DFT results

formula & symmetry & method & result \\
\hline
Ag1 Cs1 S1 & P$\bar{6}$m2 & PBEsol & elastic stiffness c13 15.10 GPa; elastic stiffness c33 49.28 GPa; elastic stiffness c44 14.65 GPa; VRH Poisson's ratio 0.279; polycrystalline longitudinal sound velocity 3.400 km s⁻¹; polycrystalline transverse sound velocity 1.883 km s⁻¹ \\
Ir1 Pd1 Pt2 & P4/mmm & PBEsol & elastic stiffness c13 236.7 GPa; elastic stiffness c33 360.1 GPa; elastic stiffness c44 120.7 GPa; VRH Poisson's ratio 0.350; polycrystalline longitudinal sound velocity 4.570 km s⁻¹; polycrystalline transverse sound velocity 2.198 km s⁻¹ \\
Ba5 Se4 Te1 & I4/m & PBEsol & elastic stiffness c13 12.45 GPa; elastic stiffness c33 88.78 GPa; elastic stiffness c44 14.26 GPa; VRH Poisson's ratio 0.263; polycrystalline longitudinal sound velocity 3.603 km s⁻¹; polycrystalline transverse sound velocity 2.045 km s⁻¹ \\
Br6 Ge1 K2 Pb1 & R3 & PBEsol & elastic stiffness c13 18.75 GPa; elastic stiffness c33 23.34 GPa; elastic stiffness c44 10.71 GPa; VRH Poisson's ratio 0.356; polycrystalline longitudinal sound velocity 2.809 km s⁻¹; polycrystalline transverse sound velocity 1.327 km s⁻¹ \\
BiScO2S & P4mm & PBEsol & elastic stiffness c13 72.78 GPa; elastic stiffness c33 121.1 GPa; elastic stiffness c44 9.89 GPa; VRH Poisson's ratio 0.375 \\
Al1 P1 S1 Si1 & P3m1 & rVV10 & elastic stiffness c13 13.65 GPa; elastic stiffness c33 35.82 GPa; elastic stiffness c44 8.34 GPa; VRH Poisson's ratio 0.257 \\
CdZn3SeTe3 & R3m & PBEsol & elastic stiffness c13 30.93 GPa; elastic stiffness c33 91.07 GPa; elastic stiffness c44 18.48 GPa; VRH Poisson's ratio 0.313; polycrystalline longitudinal sound velocity 3.730 km s⁻¹; polycrystalline transverse sound velocity 1.945 km s⁻¹ \\
Hf1 In1 Sc1 Zn1 & P4mm & PBEsol & elastic stiffness c13 89.93 GPa; elastic stiffness c33 107.5 GPa; elastic stiffness c44 70.97 GPa; free-carrier plasma energy averaged over all directions 2.837 eV; ħω_p,ab 3.015 eV; ω$_p$ ∥ c 2.445 eV \\
Mg1 Se2 Zn1 & R3m & PBEsol & elastic stiffness c13 35.64 GPa; elastic stiffness c33 96.34 GPa; elastic stiffness c44 15.98 GPa; VRH Poisson's ratio 0.338; polycrystalline longitudinal sound velocity 4.376 km s⁻¹; polycrystalline transverse sound velocity 2.163 km s⁻¹ \\
silver aluminium telluride (AgAlTe$_2$) & P$\bar{4}$m2 & PBEsol & elastic stiffness c13 43.10 GPa; elastic stiffness c33 66.64 GPa; elastic stiffness c44 21.55 GPa; VRH Poisson's ratio 0.353; polycrystalline longitudinal sound velocity 3.650 km s⁻¹; polycrystalline transverse sound velocity 1.738 km s⁻¹ \\
GaAl4Sb5 & R3m & PBEsol & elastic stiffness c13 28.38 GPa; elastic stiffness c33 103.5 GPa; elastic stiffness c44 26.07 GPa; VRH Poisson's ratio 0.267; hardness (Vickers, empirical estimate) 4.447 GPa; polycrystalline longitudinal sound velocity 4.540 km s⁻¹ \\
InGa3Te2Se2 & R3m & HSE06+D3(BJ) & elastic stiffness c13 14.24 GPa; elastic stiffness c33 43.82 GPa; elastic stiffness c44 15.53 GPa; VRH Poisson's ratio 0.232 \\
La1 Na1 Te2 & P$\bar{3}$m1 & PBEsol & elastic stiffness c13 13.08 GPa; elastic stiffness c33 45.86 GPa; elastic stiffness c44 13.24 GPa; VRH Poisson's ratio 0.266; polycrystalline longitudinal sound velocity 3.064 km s⁻¹; polycrystalline transverse sound velocity 1.730 km s⁻¹ \\
Mg1 Se3 Zn2 & P6$_3$mc & PBEsol & elastic stiffness c13 36.64 GPa; elastic stiffness c33 106.2 GPa; elastic stiffness c44 16.83 GPa; VRH Poisson's ratio 0.334; polycrystalline longitudinal sound velocity 4.337 km s⁻¹; polycrystalline transverse sound velocity 2.163 km s⁻¹ \\
Pd2 Pt1 Sc1 & P4/mmm & PBEsol & elastic stiffness c13 148.9 GPa; elastic stiffness c33 263.9 GPa; elastic stiffness c44 109.7 GPa; free-carrier plasma energy averaged over all directions 4.823 eV; ħω_p,ab 4.520 eV; ω$_p$ ∥ c 5.378 eV \\
BaScPdCd & R3m & PBEsol & elastic stiffness c13 22.36 GPa; elastic stiffness c33 41.65 GPa; elastic stiffness c44 12.74 GPa; VRH Poisson's ratio 0.308; polycrystalline longitudinal sound velocity 3.203 km s⁻¹; polycrystalline transverse sound velocity 1.688 km s⁻¹ \\
Na6OS2 & P-3m1 & HSE06 & elastic stiffness c13 24.13 GPa; elastic stiffness c33 62.58 GPa; elastic stiffness c44 26.21 GPa; VRH Poisson's ratio 0.230; polycrystalline longitudinal sound velocity 5.491 km s⁻¹; polycrystalline transverse sound velocity 3.250 km s⁻¹ \\
SiBiTe3 & P-31m & LDA & elastic stiffness c13 14.51 GPa; elastic stiffness c33 28.35 GPa; elastic stiffness c44 11.62 GPa; VRH Poisson's ratio 0.274 \\
VNO5 & P4/nmm & rVV10 & elastic stiffness c13 31.27 GPa; elastic stiffness c33 65.32 GPa; elastic stiffness c44 16.45 GPa; VRH Poisson's ratio 0.300 \\
AlGa3Se4F4 & P3m1 & r2SCAN+D3(BJ) & elastic stiffness c13 14.96 GPa; elastic stiffness c33 34.01 GPa; elastic stiffness c44 11.17 GPa; VRH Poisson's ratio 0.260 \\
Ag1 Ta1 Zn2 & P4mm & PBEsol & elastic stiffness c13 111.1 GPa; elastic stiffness c33 164.4 GPa; elastic stiffness c44 92.62 GPa; free-carrier plasma energy averaged over all directions 5.409 eV; ħω_p,ab 5.883 eV; ω$_p$ ∥ c 4.306 eV \\
Ag3 S1 Se3 Ta1 & R3m & PBEsol & elastic stiffness c13 21.21 GPa; elastic stiffness c33 40.74 GPa; elastic stiffness c44 17.69 GPa; VRH Poisson's ratio 0.294; polycrystalline longitudinal sound velocity 2.739 km s⁻¹; polycrystalline transverse sound velocity 1.479 km s⁻¹ \\
Ge1 Ir1 Mo1 Si1 & P4mm & PBEsol & elastic stiffness c13 175.1 GPa; elastic stiffness c33 364.9 GPa; elastic stiffness c44 49.96 GPa; free-carrier plasma energy averaged over all directions 6.250 eV; ħω_p,ab 6.497 eV; ω$_p$ ∥ c 5.724 eV \\
Na2LiAlI4 & I4/mmm & WC & elastic stiffness c13 6.78 GPa; elastic stiffness c33 44.30 GPa; elastic stiffness c44 5.67 GPa; VRH Poisson's ratio 0.286; polycrystalline longitudinal sound velocity 2.878 km s⁻¹; polycrystalline transverse sound velocity 1.577 km s⁻¹ \\